We ran harmonic transition-state theory on r2SCAN+rVV10//rev-vdW-DF2 on dissociation of adsorbed SiH3I into SiH2I* and H* on Si-terminated Mo5Si3(110) (remark: the same calculation in rev-vdW-DF2 missed its lab check on barriers; it probably has a faster way to split; no saddle, as the path falls straight to the products) and found that its log₁₀ of the forward rate constant kf (s⁻¹) at 200 °C is 10.9, its log₁₀ of the forward rate constant kf (s⁻¹) at 300 °C is 11.2, its log₁₀ of the forward rate constant kf (s⁻¹) at 400 °C is 11.5, its log10 of the reverse reaction rate per site in s⁻¹ at unit coverages and 300 °C is 4.7 and its log10 of the reactive sticking probability at 300 °C is 0.0.
We ran harmonic transition-state theory on rev-vdW-DF2 on the reaction Ti(N(CH3)2)Cl2* → Ti(N(CH3)2)Cl* + Cl* on Si/Ti-terminated Ti5Si3(0001) (remark: this method missed its lab check on barriers; the program warned about an electronic state) and found that its log₁₀ of the forward rate constant kf (s⁻¹) at 200 °C is 8.2, its log₁₀ of the forward rate constant kf (s⁻¹) at 300 °C is 9.0, its log₁₀ of the forward rate constant kf (s⁻¹) at 400 °C is 9.5 and its log10 of the reverse reaction rate per site in s⁻¹ at unit coverages and 300 °C is 5.0.
We ran harmonic transition-state theory on RPBE//rev-vdW-DF2 on the dissociation of adsorbed HCOOH to adsorbed CHOH and O on Ru(10-15) with 1.8 preadsorbed acetylacetonate ligands per nm² (1.69 nm² cell, acac: acetylacetonate) (remark: the barrier may be far too high, as the path may not begin at the reactant's lowest pose; the barrier may be too low, as DFT didn't follow the whole path) and found that its log₁₀ of the forward rate constant kf (s⁻¹) at 200 °C is 2.5, its log₁₀ of the forward rate constant kf (s⁻¹) at 300 °C is 4.3, its log₁₀ of the forward rate constant kf (s⁻¹) at 400 °C is 5.5 and its log10 of the reverse reaction rate per site in s⁻¹ at unit coverages and 300 °C is -4.4.
We ran harmonic transition-state theory on RPBE//rev-vdW-DF2 on RhF6* → RhF5* + F* on Rh(111) precovered with 5.0 C2H5/nm² (1.01 nm² cell) (remark: may be too fast, as any rise to the separated fragments isn't counted) and found that its log₁₀ of the forward rate constant kf (s⁻¹) at 200 °C is 5.6, its log₁₀ of the forward rate constant kf (s⁻¹) at 300 °C is 7.0 and its log₁₀ of the forward rate constant kf (s⁻¹) at 400 °C is 8.0.
When the reaction IrCp(CO)2* → Ir(CO)2* + (Cp)* on Ir(211) precovered with 7.7 O per nm² (1.82 nm² cell) is calculated with harmonic transition-state theory on optB88-vdW//rev-vdW-DF2 (remark: the same calculation in rev-vdW-DF2 missed its lab check on clean surfaces' barriers; an adsorbed state may be short-lived; the barrier may be too high, as the path starts above the reactants' lowest state; no saddle was found on the path; may be too fast, as any rise to the separated fragments isn't counted), the log₁₀ of the forward rate constant kf (s⁻¹) at 200 °C is 10.0, the log₁₀ of the forward rate constant kf (s⁻¹) at 300 °C is 10.7 and the log₁₀ of the forward rate constant kf (s⁻¹) at 400 °C is 11.2.
We ran harmonic transition-state theory on r2SCAN+rVV10//rev-vdW-DF2 on the reaction Ni(iPr-dad)2* → Ni(CH3CH(CH3)NCHCHNC(CH3)CH3)(iPr-dad)* + H* on Al/Ni-terminated NiAl(110) precovered with 8.5 H per nm² (1.64 nm² cell, iPr-dad: 1,4-diisopropyl-1,4-diazabutadiene) (remark: the same calculation in rev-vdW-DF2 missed its lab check on clean surfaces' barriers; may be too fast, as any rise to the separated fragments isn't counted) and found that its log₁₀ of the forward rate constant kf (s⁻¹) at 200 °C is 8.0, its log₁₀ of the forward rate constant kf (s⁻¹) at 300 °C is 8.7 and its log₁₀ of the forward rate constant kf (s⁻¹) at 400 °C is 9.3.
When the decomposition of NiCl2* to NiCl* + Cl* over silicon-terminated NiSi2(111) with preadsorbed nickel (15.6 atoms/nm²) (1.15 nm² cell) is calculated with harmonic transition-state theory on optB88-vdW//rev-vdW-DF2 (remark: the same calculation in rev-vdW-DF2 missed its lab check on clean surfaces' barriers), the log₁₀ of the forward rate constant kf (s⁻¹) at 200 °C is 8.1, the log₁₀ of the forward rate constant kf (s⁻¹) at 300 °C is 8.8, the log₁₀ of the forward rate constant kf (s⁻¹) at 400 °C is 9.4, the log10 of the reverse reaction rate per site in s⁻¹ at unit coverages and 300 °C is 11.3 and the log10 of the reactive sticking probability at 300 °C is 0.0.
We ran harmonic transition-state theory on rev-vdW-DF2 on the reaction cyclo[C(CH)CHCHCHCH]* → CHCHCHCHCCH* on Hf/N-terminated HfN(100) (remark: this method missed its lab check on barriers) and found that its log₁₀ of the forward rate constant kf (s⁻¹) at 200 °C is -1.0, its log₁₀ of the forward rate constant kf (s⁻¹) at 300 °C is 1.5, its log₁₀ of the forward rate constant kf (s⁻¹) at 400 °C is 3.3 and its log10 kb(300 °C) in s⁻¹, backward reaction is 7.1.